DFT results

optB88-vdW//r²SCAN+rVV10 gives the reaction Mo(C6H6)(C6H6·H)* + H2 → Mo(C6H6·H)(H2)* + C6H6 (with the co-reactant's H-H bond parted) on β-Si3N4(0001) with 6.0 OH and 6.0 NH per nm², carrying the product of O-H* + Mo(C6H6)2 → O-Mo(C6H6)(C6H6·H)* (cell footprint 1.50 nm²) (remark: not checked against measurements; a lower path may exist; a structure isn't fully relaxed; its electronic state is in doubt; the saddle may be that of another motion; the slab has a lower form) a surface reaction barrier starting from the adsorbed state of 0.91 eV and an apparent activation energy relative to the separated reactants of 0.80 eV.

transition-state theory on rev-vdW-DF2//r²SCAN+rVV10 predicts that the reaction [O]* + MoF6 → F* + [O]MoF5* at a full inhibitor layer of acetic acid (bound by AcOH → C2H3O* + O* + ½ H2; 3.9 per nm²) on bare Mo(110) (1.54 nm² cell, gas at 10 Pa) (remark: not checked against measurements; the adsorbed precursor is ionized, so this holds only at about one per cell; with estimated vibrations) has a log10 of the one-way (forward) rate per site in s⁻¹ at 400 °C, with no reverse reaction of 4.1.

transition-state theory on rev-vdW-DF2//r²SCAN+rVV10 predicts that the reaction O-H* + HfCl4 → O-HfCl3* + HCl at a full inhibitor layer of methanethiol (bound by MeSH + OH* → CH3S* + H2O; 3.3 per nm²) on amorphous HfO2 with 6.7 OH per nm² (1.19 nm² cell, gas at 10 Pa) (remark: not checked against measurements; one patch of a glass that a learned potential made; with estimated vibrations) has a lg(r_net / s⁻¹) per site, competing pathways excluded, T = 150 °C of 4.2, a lg(r_net / s⁻¹) per site, competing pathways excluded, T = 250 °C of 4.1 and a lg(r_net / s⁻¹) per site, competing pathways excluded, T = 350 °C of 4.0.

ωB97M-V//r²SCAN+rVV10 gives the reaction Si-H* + Hf(MeCp)2Me(OMe) → Si-Hf(MeCp)2(OMe)* + CH4 (Hf(MeCp)2Me(OMe) = methoxo(methyl)bis(methylcyclopentadienyl)hafnium) on Si(100)-(2×1), with one NH2 and one H on each dimer, and every NH2 on the same side of the row (1.18 nm² cell) (remark: r2SCAN+rVV10 missed its lab check on barriers; crowded by its periodic images) a surface reaction barrier starting from the adsorbed state of 1.83 eV.

optB88-vdW//r²SCAN+rVV10 gives the reaction MoO2Cl2 → MoO2Cl* + Cl* at a full inhibitor layer of 1,3-diisopropylimidazol-2-ylidene (bound by IiPr → C9H15N2* + ½ H2; 1.7 per nm²) on bare TiN(100) (1.78 nm² cell) (remark: not checked against measurements; its electronic state is in doubt) an energy of the adsorbed products relative to the separated reactants of -3.19 eV.

rev-vdW-DF2//r²SCAN+rVV10 gives the reaction C6H11* + H2 → C6H12 + H* at a full inhibitor layer of 3-hexyne (bound by hexyne + H* → C6H11*; 2.7 per nm²) on amorphous MoO3 with 4.1 OH per nm² (a model of molybdenum's native oxide) (1.46 nm² cell) (remark: r2SCAN+rVV10 missed its lab check on layers' densities and losses; one patch of a glass that a learned potential made) a surface reaction barrier starting from the adsorbed state of 1.75 eV, an apparent activation energy relative to the separated reactants of 1.65 eV and a ΔE, separated reactants → separated products of -0.05 eV.

rev-vdW-DF2//r²SCAN+rVV10 predicts that the reaction Ru(dmbd)(CO)3 → RuC9H10O3* (in which its C bonds to the surface's O; Ru(dmbd)(CO)3 = tricarbonyl(2,3-dimethylbutadiene)ruthenium) on amorphous InGaZnO4 with 6.9 OH per nm² (1.16 nm² cell) (remark: not checked against measurements; one patch of a glass that a learned potential made; the slab has a lower form) has an energy of the adsorbed products relative to the separated reactants of -0.44 eV.

RPBE//r²SCAN+rVV10 gives the reaction HfCp(NMe2)3 → C11H22HfN3* + H* (by C-H scission; HfCp(NMe2)3 = (cyclopentadienyl)tris(dimethylamido)hafnium) on bare Cu(100) surface (cell footprint 1.01 nm²) (remark: r2SCAN+rVV10 missed its lab check on barriers; crowded by its periodic images) an apparent activation energy relative to the separated reactants of 3.13 eV.